Computed values

According to vdW-DF2, iPrOH adsorbed on bare Rh(111) (molecularly adsorbed at 1.01 per nm²) has a shortest adsorbate–surface O–Rh distance of 2.36 Å.